[r2SCAN meta-GGA] ordered Si₀.₅Sn₀.₅ [P6₃mc], (112̄0)-oriented surface, hydrogen-terminated film, 8.4 Å thick: slab thickness between the outermost non-H nuclei = 6.299 Å, shortest distance between non-H atoms = 2.585 Å